Simulation summary

DFT (LDA) run on BaPdGe3 (I4mm) finished: DOS near EF (about ±0.2 eV) = 0.367 states/eV per atom